Task: estimate the PBE result for an isolated sheet of ordered TiSe0.5S1.5.
Answer: mean distance to the nearest neighbour 2.434 Å, height between the outermost atoms 3.152 Å, lattice constant a 3.380 Å, lattice constant b 5.850 Å, mean distance from S to its 3 nearest neighbours 2.445 Å and mean distance from Se to its 3 nearest neighbours 2.601 Å

Q: What does PBE give for the (010) face of YScInN3 (Imm2, no. 44) (film thickness 4.7 Å)?
A: The mean distance to the nearest neighbour is 2.253 Å, the distance between the film's outermost nuclei is 2.605 Å and the shortest distance between two atoms is 2.154 Å.

Task: estimate the PBEsol result for the (110) face of Hf3C2N (I4/mmm, no. 139) (film thickness 4.6 Å).
Answer: mean distance to the nearest neighbour 2.192 Å, distance between the film's outermost nuclei 2.293 Å and shortest distance between two atoms 2.145 Å

Q: What does PBE give for a (110) film of InSb (about 9 Å thick, with P for the outermost Sb)?
A: The mean distance to the nearest neighbour is 2.675 Å, the height between the outermost atoms is 6.839 Å and the distance from a replaced site to the nearest atom of the rest of the film is 2.579 Å.

Q: What does r²SCAN give for the (110) face of magnesium telluride (MgTe) (Fm-3m, no. 225) (film thickness 12.5 Å)?
A: The mean distance to the nearest neighbour is 2.827 Å, the distance between the film's outermost nuclei is 10.86 Å and the shortest distance between two atoms is 2.768 Å.

Q: What does PBEsol give for the (100) face of K3AuGe4 (Pmmn, no. 59) (film thickness 13.1 Å)?
A: The mean distance to the nearest neighbour is 2.787 Å, the distance between the film's outermost nuclei is 12.22 Å and the shortest distance between two atoms is 2.537 Å.

Q: What does PBE give for the (10-10) surface of wurtzite InN (P63mc) (6.2 Å film)?
A: The mean distance to the nearest neighbour is 2.087 Å, the distance between the film's outermost nuclei is 4.173 Å and the shortest distance between two atoms is 2.063 Å.

Task: estimate the PBEsol result for the (110) surface of FeCoPtNi (Pmm2) (6.3 Å film).
Answer: mean distance to the nearest neighbour 2.474 Å, distance between the film's outermost nuclei 4.236 Å and shortest distance between two atoms 2.449 Å

Task: estimate the r²SCAN result for the (11-20) face of RuPt (P-6m2, no. 187) (film thickness 9.6 Å).
Answer: mean distance to the nearest neighbour 2.598 Å, distance between the film's outermost nuclei 8.140 Å and shortest distance between two atoms 2.485 Å

Q: What does PBEsol give for the (100) face of Sr2TiSnO6 (I4/m, no. 87) (film thickness 5.6 Å)?
A: The mean distance to the nearest neighbour is 2.003 Å, the distance between the film's outermost nuclei is 4.759 Å and the shortest distance between two atoms is 1.750 Å.

Q: What does PBEsol give for a film, in (100) orientation, of AgIn (thickness: approx. 7 Å, indexing: ordered cell, substitution: Bi for outermost In)?
A: The mean distance to the nearest neighbour is 2.847 Å, the height between the outermost atoms is 5.364 Å and the distance from a replaced site to the nearest atom of the rest of the film is 2.929 Å.

Task: estimate the PBEsol result for the (100) surface of Sc2InAl2N5 (C2/m) (17.6 Å film).
Answer: mean distance to the nearest neighbour 2.056 Å, distance between the film's outermost nuclei 16.53 Å and shortest distance between two atoms 1.851 Å

Task: estimate the PBEsol result for the (11-20) face of AgGaSeTe (P3m1, no. 156) (film thickness 7.7 Å) (remark: doubtful: the cells may differ in a second way, such as a distortion that only some of them made, so their differences needn't come from the stated change).
Answer: mean distance to the nearest neighbour 2.494 Å, distance between the film's outermost nuclei 7.886 Å and shortest distance between two atoms 2.453 Å

Q: What does r²SCAN give for the (10-10) face of 2H-indium(III) arsenide (film thickness 11.2 Å)?
A: The mean distance to the nearest neighbour is 2.611 Å, the distance between the film's outermost nuclei is 9.319 Å and the shortest distance between two atoms is 2.553 Å.

Task: estimate the PBEsol result for the (100) face of CoPdGe2 (P21, no. 4) (film thickness 4.8 Å).
Answer: mean distance to the nearest neighbour 2.380 Å, distance between the film's outermost nuclei 2.903 Å and shortest distance between two atoms 2.373 Å

Q: What does r²SCAN give for the (11-20) face of SnGe2SeTe2 (P3m1, no. 156) (film thickness 8.4 Å)?
A: The mean distance to the nearest neighbour is 2.716 Å, the distance between the film's outermost nuclei is 6.397 Å and the shortest distance between two atoms is 2.638 Å.